{"compound": "Br2 Cl1 I3 Rb2 Zr1", "space_group": "Cm", "method": "HSE06 hybrid DFT", "remark": "doubtful: the cell and its end members may not have kept one structure", "mixing energy relative to Rb2ZrClBr5 and Rb2ZrClI5 in the I4mm structure [meV per atom]": -6.773}